Simulation summary

manganese(IV) sulfate [P-1] / r²SCAN+U+rVV10 / shear modulus 30.7 GPa / Young's modulus 73.3 GPa / Poisson ratio 0.19 / density 3.19 g/cm³ / hydrostatic bulk modulus 27.8 GPa / universal anisotropy index 4.1
Al2Ca6NF [Fm-3m] / DFT-r2SCAN / shear modulus 23.4 GPa / Young's modulus 60.0 GPa / Poisson ratio 0.28 / universal anisotropy index 3.0